Simulation summary

crystal; symmetry; experiment; functional; remark; result
AgMnF3; No. 62; -; a study of an altermagnet's splitting in HSE06 (with r2SCAN+U's k-mesh correction); from a coarse k-mesh; HSE06 mean altermagnetic band splitting 0.004 eV
Rb2MnF6; P-3m1; Rb2MnF6 (cubic, K2PtCl6 type, Fm-3m): density 3.73 g/cm³ (X-ray density); GGA-PBE; -; "crystallographic density D_x 3.70 g/cm3; formation energy with respect to competing phases 13 meV atom⁻¹; cohesive energy (E_coh) 4.08 eV atom⁻¹"